DFT results

formula & space group & theory & result \\
\hline
Ba3La2MoO9 & No. 164 & r2SCAN & molybdenum 4d occupation number per atom 3.3; occupied Mo 4d band centre relative to the VBM -4.18 eV; oxygen 2p occupation number per atom 4.9; occupied O 2p band centre relative to the VBM -1.59 eV \\
Bi3AuO6 & P2/m & r2SCAN & bismuth 6s occupation number per atom 1.8; occupied Bi 6s band centre relative to the VBM -8.74 eV; bismuth 6p occupation number per atom 1.3; occupied Bi 6p band centre relative to the VBM -3.99 eV; gold 5d occupation number per atom 8.8; occupied Au 5d band centre relative to the VBM -4.43 eV \\
InGaTe3 & No. 14 & r2SCAN+rVV10 & indium 5s occupation number per atom 1.1; occupied In 5s band centre relative to the VBM -5.71 eV; indium 5p occupation number per atom 1.7; gallium 4s occupation number per atom 1.2; occupied Ga 4s band centre relative to the VBM -6.82 eV; gallium 4p occupation number per atom 1.9 \\
Ca3In2Ge4 & No. 12 & r2SCAN & germanium 4p occupation number per atom 3.4; occupied Ge 4p band centre relative to E_F -2.71 eV \\
Ag2MgInF7 weberite & - & r2SCAN & fluorine 2p occupation number per atom 5.7; occupied F 2p band centre relative to the VBM -3.98 eV \\
SrMg3Zn3 & No. 176 & r2SCAN & zinc 3d occupation number per atom 10; occupied Zn 3d band centre relative to E_F -7.57 eV \\
Fe14IrGe & No. 65 & r2SCAN & germanium 4p occupation number per atom 3.3; occupied Ge 4p band centre relative to E_F -4.77 eV \\
AuZn6Ga2 & No. 71 & r2SCAN & gold 5d occupation number per atom 9.8; occupied Au 5d band centre relative to E_F -5.17 eV; zinc 3d occupation number per atom 10; occupied Zn 3d band centre relative to E_F -7.48 eV; gallium 4s occupation number per atom 1.6; occupied Ga 4s band centre relative to E_F -6.78 eV \\
Mn3Ga2O8 & C2/m & r2SCAN+U & oxygen 2p occupation number per atom 5.0; occupied O 2p band centre relative to the VBM -3.55 eV \\
C17H12O3S & No. 4 & r2SCAN+rVV10 & carbon 2p occupation number per atom 2.7; occupied C 2p band centre relative to the VBM -5.22 eV; hydrogen 1s occupation number per atom 0.6; occupied H 1s band centre relative to the VBM -6.01 eV; oxygen 2p occupation number per atom 4.6; occupied O 2p band centre relative to the VBM -4.36 eV \\
VRh5 & No. 65 & r2SCAN & vanadium 3d occupation number per atom 3.7; occupied V 3d band centre relative to E_F -2.39 eV; rhodium 4d occupation number per atom 8.2; occupied Rh 4d band centre relative to E_F -3.06 eV \\
Tl4VF7 & No. 12 & r2SCAN+U & fluorine 2p occupation number per atom 5.6; occupied F 2p band centre relative to the VBM -4.49 eV \\
VCu2Au3 & P4/mmm & r2SCAN & vanadium 3d occupation number per atom 3.9; occupied V 3d band centre relative to E_F -1.47 eV; copper 3d occupation number per atom 9.8; occupied Cu 3d band centre relative to E_F -2.57 eV; gold 5d occupation number per atom 9.7; occupied Au 5d band centre relative to E_F -5.00 eV \\
La3BiN & No. 221 & r2SCAN+rVV10 & bismuth 6p occupation number per atom 3.5; occupied Bi 6p band centre relative to E_F -2.94 eV; nitrogen 2p occupation number per atom 3.9; occupied N 2p band centre relative to E_F -3.30 eV \\
Ta5In & No. 65 & r2SCAN & tantalum 5d occupation number per atom 4.0; occupied Ta 5d band centre relative to E_F -1.85 eV; indium 5s occupation number per atom 1.0; occupied In 5s band centre relative to E_F -6.67 eV; indium 5p occupation number per atom 2.5; occupied In 5p band centre relative to E_F -2.94 eV \\
C18H14N4O6Zn & P-1 & r2SCAN+rVV10 & nitrogen 2p occupation number per atom 3.2; occupied N 2p band centre relative to the VBM -5.10 eV; hydrogen 1s occupation number per atom 0.6; occupied H 1s band centre relative to the VBM -6.58 eV \\